Compound & Space group & Case & Theory & Remark & Surface formation energy [J/m^2] \\
\hline
Co$_4$Zn(110) slab & I4/m & 11.8 Å thick & r2SCAN & - & 2.65 \\
GaBAs$_2$(11-20) slab & P3m1 & 3.7 Å thick & PBEsol & - & 0.45 \\
Ca$_9$In$_4$(101) slab & I4/m & 4.9 Å thick & LDA & doubtful: it includes the strain energy of another functional's geometry & 0.66 \\
RuRh$_2$Pd(110) slab & P4/mmm & 3.8 Å thick & PBEsol & - & 2.72 \\
TiZn$_3$(0001) slab & P6$_3$/mmc & 8.5 Å thick & HSE06 & doubtful: it includes the strain energy of another functional's geometry & 1.50 \\
AuCoS2 & P2/c & (010) surface, 6.6 Å film & MACE-MPA-0 (machine-learned potential) & - & 0.54 \\
Ir$_5$Rh$_4$(100) slab & I4/mmm & 16.1 Å thick & PBEsol & - & 3.00 \\
ordered ZnS$_{0.4}$Te$_{0.6}$(100) slab & I-4m2 & 4.1 Å thick & PET-OMat-S (machine-learned potential) & - & 0.20 \\